First-principles data

| Compound | Space group | System | Method | Remark | Result |
|---|---|---|---|---|---|
| FeSi | - | (110) film, about 14 Å thick, with Ru for the outermost Fe | rev-vdW-DF2 | - | average DOS within approximately ±0.2 eV of the Fermi level 0.282 states/eV per atom |
| VAlF5 (001) | Immm | 11.3 Å film | r2SCAN | - | highest spin magnetic moment among all atomic sites 2.401 μ_B |
| PtPd3Bi8 | R-3 | neutral Bi interstitial, 24-atom cell | r2SCAN+SOC | doubtful: the cells may differ in a second way, such as a distortion that only some of them made, so their differences needn't come from the stated change | average DOS within approximately ±0.4 eV of the Fermi level 0.455 states/eV per atom |
| SrZrN2 | Imma | - | HSE03+SOC | - | average DOS within approximately ±0.4 eV of the Fermi level 0.101 states/eV per atom |
| ScO | R-3m | (11-20) surface, 13.1 Å film | LDA | - | vacuum work function 2.4 eV |
| ordered PtSe1.5Te0.5 | P2/m | sheet, 1 layer | HSE06 | - | calculated lowest direct bandgap 1.378 eV |
| Li2HgBr4 | P-42m | - | TPSSh | - | calculated largest gap near EF 3.122 eV; calculated HOMO-LUMO gap 3.122 eV |
| Ca3W2N6 (101) | I4/mmm | 11.4 Å film | HSE06 | - | calculated lowest direct bandgap 1.298 eV |